DFT results

ωB97M-V/SMD//B3LYP-D4 predicts that the second transition state in the aqueous cleavage of the Si-B bond of SiF3-BH3⁻ (a cluster model of boron-doped silicon) by water (3 further explicit waters, in pure water, associative path; at this point: H transfer) has a Si-B Wiberg bond order (bond to the leaving group) of 0.91, an IAO charge on the central Si atom of 1.72 e and an IAO partial charge of the leaving boron atom of -0.66 e.